First-principles data

Compound, System, Functional, Remark, "C 1s binding energy (referenced to the vacuum level of the adsorbate-free surface, calibrated to one measured line) [eV]"
"hydroxylated α-cristobalite SiO2(101) (single silanols, 4.9 OH/nm²)", "C atom (in C4H13N2OZr; bonded to 3 H and N; C-N 1.47 Å; one of 3 alike) of the adsorbed product of the step O-Zr(NMe2)3* + H2O → O-Zr(NMe2)2(OH)* + HNMe2 (earlier: Zr(NMe2)4 binds at O-H and loses NMe2 as HNMe2), coverage 0.61 per nm²", PBEsol ΔSCF on r²SCAN+rVV10 geometries, "its lab check passed, but had no case like this; the product may have lower forms", 291.01